formula, symmetry, system, functional, remark, result, measured
rutile SnO₂, P4₂/mnm, -, GAM, doubtful, mean electronic relative permittivity 4.247; long-wavelength refractive index (mean over directions) 2.061, "electronic permittivity = 3.92 (rutile, low temperature), refractive index = 2 (at 589 nm)"
YSc₃O₆, R3̄, -, PBEsol, -, mean electronic relative permittivity 4.394; long-wavelength refractive index (mean over directions) 2.096; birefringence (extraordinary less ordinary index) -0.131, -
LiCu₃TiTe₄, P4̄3m, (111) plane strained biaxially by +4.5%, HLE16, -, mean electronic relative permittivity 6.732; long-wavelength refractive index (mean over directions) 2.595, -
MgZnSiO₄, Cmc2₁, -, PBEsol, -, mean electronic relative permittivity 3.838; long-wavelength refractive index (mean over directions) 1.959, -
ordered Mg₀.₅Hg₀.₅Se, R3̄m, -, SG4, doubtful, mean electronic relative permittivity 7.250; long-wavelength refractive index (mean over directions) 2.692, -
RbKS₅, Cm, in the RbKSe₅ lattice, EV93, -, mean electronic relative permittivity 4.078; long-wavelength refractive index (mean over directions) 2.019, -
ordered SrLaAgSe₀.₅S₂.₅, Cm, -, PBEsol, doubtful, mean electronic relative permittivity 7.182; long-wavelength refractive index (mean over directions) 2.680, -
In2Al5Sb7, I-4m2, -, PBEsol, doubtful, mean electronic relative permittivity 13.29; mean lattice thermal conductivity at 300 K 11.87 W/(m K); lattice thermal conductivity across the c axis at 300 K 14.27 W/(m K); mean lattice thermal conductivity at 300 K with a single isotope of each element 11.96 W/(m K); long-wavelength refractive index (mean over directions) 3.645, -